[r2SCAN] Br₃S₄Si₂Ti in Imma (remark: the magnetic order is undecided): maximum local magnetic moment = 0.07 Bohr magnetons, saturation magnetic polarisation J_s = 0.00 T, spin polarization ratio at the Fermi energy (absolute value) = 33 %, energy advantage of parallel spin alignment over the best alternative arrangement = 3 meV per magnetic atom
[r2SCAN+U] silver molybdenum fluoride (AgMoF₈) in I4̄m2: maximum local magnetic moment = 0.55 Bohr magnetons, saturation magnetic polarisation J_s = 0.00 T, energy advantage of parallel spin alignment over the best alternative arrangement = -28 meV per magnetic atom
[r2SCAN+U+rVV10] thallium molybdenum chloride (TlMoCl₆) in R3̄m (remark: the magnetic order is undecided): maximum local magnetic moment = 0.79 Bohr magnetons, saturation magnetic polarisation J_s = 0.06 T, energy advantage of parallel spin alignment over the best alternative arrangement = 1 meV per magnetic atom
[r2SCAN+U] calcium nickel vanadium oxide (CaNiV₂O₅) in C222₁: maximum local magnetic moment = 1.67 Bohr magnetons, saturation magnetic polarisation J_s = 0.00 T, energy advantage of parallel spin alignment over the best alternative arrangement = -4.2 meV per magnetic atom